[DFT-r2SCAN] Ti3NbC2N2 in Cmmm: formation energy from the elements = -1.40 eV/atom
[DFT-HSE06] Mo2AuC in R-3m: formation energy from the elements = 0.05 eV/atom
[r2SCAN+rVV10] ordered Mg0.5Cd0.5SnBi2 in I-4 (remark: doubtful: it includes the strain energy of another functional's geometry): formation energy from the elements = 0.03 eV/atom
[DFT-PBEsol] tetragonal Pt2Si: formation energy from the elements = -0.50 eV/atom; vs experiment: formation enthalpy -213 kJ/mol (298 K)
[DFT (LDA)] ordered InP0.6As0.4 in C2: formation energy from the elements = -0.21 eV/atom
[DFT-PBEsol] CaZn2Ge2 in C2/m: formation energy from the elements = -0.36 eV/atom
[r2SCAN+D3(BJ)-ATM] BaSrLa4Ca2O10 in I422: formation energy from the elements = -3.28 eV/atom
[optB88-vdW] Be2CdZn2Te5 in R3m: formation energy from the elements = -0.38 eV/atom
[DFT-PBEsol] CsMnSe2 in I-4m2: formation energy from the elements = -0.63 eV/atom
[DFT-r2SCAN] Al4NP3 in Cm: formation energy from the elements = -0.78 eV/atom
[DFT-PBEsol] MgRhAgGa in F-43m: formation energy from the elements = -0.36 eV/atom
[DFT-PBEsol] MgYCuZn in F-43m: formation energy from the elements = -0.26 eV/atom